{"formula": "low-density a-InGaZnO4 (5.53 g/cm³) with interstitial H", "case": "charge +1, H bonded to an O whose neighbours are Ga at 1.94 Å, Zn at 2.08 Å, Zn at 2.11 Å, next O at 1.96 Å from the H", "xc": "r²SCAN", "remark": "a learned potential made the glass; this method's wavenumbers just missed their lab check", "harmonic O-H stretch wavenumber [cm-1]": 3350, "O-H bond length [Å]": 0.986, "Bader charge of H [e]": 0.62}
{"formula": "interstitial H in non-crystalline In-Zn oxide of metal ratio In:Zn = 1:3", "case": "charge +1, H bonded to an O whose neighbours are Zn at 1.91 Å, In at 2.16 Å, In at 2.17 Å, next O at 1.34 Å from the H", "xc": "r²SCAN", "remark": "a learned potential made the glass; this method's wavenumbers just missed their lab check", "harmonic O-H stretch wavenumber [cm-1]": 1782, "O-H bond length [Å]": 1.073, "Bader charge of H [e]": 0.62}
{"formula": "interstitial H in non-crystalline In-Ga oxide of metal ratio In:Ga = 1:5", "case": "hydroxyl form, q = -1, O bound to Ga/In at 1.87/2.19 Å, next-closest O to H 1.63 Å away", "xc": "r²SCAN", "remark": "a learned potential made the glass; this method's wavenumbers just missed their lab check", "harmonic O-H stretch wavenumber [cm-1]": 3140, "O-H bond length [Å]": 0.992, "Bader charge of H [e]": 0.63}
{"formula": "interstitial H in non-crystalline In-Zn oxide of metal ratio In:Zn = 1:5", "case": "q = -1, O–H group with O–Zn = 2.07, 2.10 Å, O–In = 2.20 Å, H···O = 1.91 Å to the next O", "xc": "r²SCAN", "remark": "a learned potential made the glass; this method's wavenumbers just missed their lab check", "harmonic O-H stretch wavenumber [cm-1]": 3404, "O-H bond length [Å]": 0.982, "Bader charge of H [e]": 0.60}